strontium titanium oxide (SrTiO$_{3}$) in Pm$\bar{3}$m, no. 221, cubic perovskite structure, in tension along [100], other stresses relaxed
functional: r²SCAN
remark: in r2SCAN the structure is unstable, or nearly so, even before it's strained
min. Ti-O distance at max. stress (neighbors defined at zero strain): 1.89 Å
d$_{max}$(Ti–O) at peak stress over pairs that are neighbors at zero strain: 2.39 Å
min. Sr-O distance at max. stress (neighbors defined at zero strain): 2.67 Å
d$_{max}$(Sr–O) at peak stress over pairs that are neighbors at zero strain: 3.05 Å

gaseous Ti(OMe)4(py), py: pyridine
functional: PBE0-D3(BJ)
shortest Ti-O bond length (center to ligand): 1.816 Å
longest titanium-oxygen distance from centre to ligand: 1.832 Å
interatomic distance between the central titanium atom and the nitrogen atom of the ligand: 2.362 Å
intrinsic atomic orbital charge on the central Ti: 1.51 e
Bader charge of the central Ti atom: 2.34 e